Calculated properties

## gaseous Hf(NEtMe)2, name: bis(ethylmethylamido)hafnium
binary-encounter-Bethe (BEB) theory on G0W0 levels//ωB97X-D3(BJ) results
remark: not checked against measurements
total ionisation cross section σ<sub>ion</sub> for 50 eV electrons: 28.9 Å²
total ionisation cross section σ<sub>ion</sub> for 70 eV electrons: 29.8 Å²
total ionisation cross section σ<sub>ion</sub> for 100 eV electrons: 28.5 Å²
total ionisation cross section σ<sub>ion</sub> for 200 eV electrons: 22.1 Å²
total ionisation cross section σ<sub>ion</sub> for 500 eV electrons: 12.8 Å²
total ionisation cross section σ<sub>ion</sub> for 1000 eV electrons: 7.70 Å²

## gaseous Ni(vtms)(CO)3, name: tricarbonyl(vinyltrimethylsilane)nickel
binary-encounter-Bethe (BEB) theory on Hartree-Fock orbitals with an ωB97M-V threshold results
remark: not checked against measurements; its ionization threshold is unsure
total ionisation cross section σ<sub>ion</sub> for 50 eV electrons: 22.5 Å²
total ionisation cross section σ<sub>ion</sub> for 70 eV electrons: 25.1 Å²
total ionisation cross section σ<sub>ion</sub> for 100 eV electrons: 25.5 Å²
total ionisation cross section σ<sub>ion</sub> for 200 eV electrons: 21.9 Å²
total ionisation cross section σ<sub>ion</sub> for 500 eV electrons: 13.7 Å²
total ionisation cross section σ<sub>ion</sub> for 1000 eV electrons: 8.59 Å²

## gaseous TaEtCl, name: chloro(ethyl)tantalum
binary-encounter-Bethe (BEB) theory on G0W0 levels//ωB97X-D3(BJ) results
remark: not checked against measurements; a ground state's spin is unsure
total ionisation cross section σ<sub>ion</sub> for 50 eV electrons: 15.6 Å²
total ionisation cross section σ<sub>ion</sub> for 70 eV electrons: 15.9 Å²
total ionisation cross section σ<sub>ion</sub> for 100 eV electrons: 15.0 Å²
total ionisation cross section σ<sub>ion</sub> for 200 eV electrons: 11.5 Å²
total ionisation cross section σ<sub>ion</sub> for 500 eV electrons: 6.56 Å²
total ionisation cross section σ<sub>ion</sub> for 1000 eV electrons: 3.93 Å²

## gaseous Hf(EtCp)(NMe2)3, name: tris(dimethylamido)(ethylcyclopentadienyl)hafnium
binary-encounter-Bethe (BEB) theory on G0W0 levels//ωB97X-D3(BJ) results
remark: not checked against measurements
total ionisation cross section σ<sub>ion</sub> for 50 eV electrons: 48.0 Å²
total ionisation cross section σ<sub>ion</sub> for 70 eV electrons: 50.3 Å²
total ionisation cross section σ<sub>ion</sub> for 100 eV electrons: 48.6 Å²
total ionisation cross section σ<sub>ion</sub> for 200 eV electrons: 38.1 Å²
total ionisation cross section σ<sub>ion</sub> for 500 eV electrons: 22.2 Å²
total ionisation cross section σ<sub>ion</sub> for 1000 eV electrons: 13.4 Å²

## gaseous As(NEt2)2(OH), name: bis(diethylamino)(hydroxy)arsine
binary-encounter-Bethe (BEB) theory on Hartree-Fock orbitals with an ωB97M-V threshold results
remark: not checked against measurements
total ionisation cross section σ<sub>ion</sub> for 50 eV electrons: 28.1 Å²
total ionisation cross section σ<sub>ion</sub> for 70 eV electrons: 30.2 Å²
total ionisation cross section σ<sub>ion</sub> for 100 eV electrons: 29.6 Å²
total ionisation cross section σ<sub>ion</sub> for 200 eV electrons: 23.7 Å²
total ionisation cross section σ<sub>ion</sub> for 500 eV electrons: 14.0 Å²
total ionisation cross section σ<sub>ion</sub> for 1000 eV electrons: 8.49 Å²

## gaseous Mo(NtBu)(NH2)2, name: diamido(tert-butylimido)molybdenum
binary-encounter-Bethe (BEB) theory on G0W0 levels//ωB97X-D3(BJ) results
remark: not checked against measurements; a ground state's spin is unsure
total ionisation cross section σ<sub>ion</sub> for 50 eV electrons: 25.6 Å²
total ionisation cross section σ<sub>ion</sub> for 70 eV electrons: 26.8 Å²
total ionisation cross section σ<sub>ion</sub> for 100 eV electrons: 25.9 Å²
total ionisation cross section σ<sub>ion</sub> for 200 eV electrons: 20.4 Å²
total ionisation cross section σ<sub>ion</sub> for 500 eV electrons: 11.9 Å²
total ionisation cross section σ<sub>ion</sub> for 1000 eV electrons: 7.20 Å²

## gaseous Se(NMe2), name: (dimethylamido)selenium
binary-encounter-Bethe (BEB) theory on G0W0 levels//ωB97X-D3(BJ) results
remark: not checked against measurements
total ionisation cross section σ<sub>ion</sub> for 50 eV electrons: 12.7 Å²
total ionisation cross section σ<sub>ion</sub> for 70 eV electrons: 13.1 Å²
total ionisation cross section σ<sub>ion</sub> for 100 eV electrons: 12.4 Å²
total ionisation cross section σ<sub>ion</sub> for 200 eV electrons: 9.55 Å²
total ionisation cross section σ<sub>ion</sub> for 500 eV electrons: 5.47 Å²
total ionisation cross section σ<sub>ion</sub> for 1000 eV electrons: 3.28 Å²

## gaseous ZrF(NH2), name: amidofluorozirconium
binary-encounter-Bethe (BEB) theory on G0W0 levels//ωB97X-D3(BJ) results
remark: not checked against measurements; a ground state's spin is unsure
total ionisation cross section σ<sub>ion</sub> for 50 eV electrons: 9.41 Å²
total ionisation cross section σ<sub>ion</sub> for 70 eV electrons: 9.81 Å²
total ionisation cross section σ<sub>ion</sub> for 100 eV electrons: 9.54 Å²
total ionisation cross section σ<sub>ion</sub> for 200 eV electrons: 7.69 Å²
total ionisation cross section σ<sub>ion</sub> for 500 eV electrons: 4.61 Å²
total ionisation cross section σ<sub>ion</sub> for 1000 eV electrons: 2.82 Å²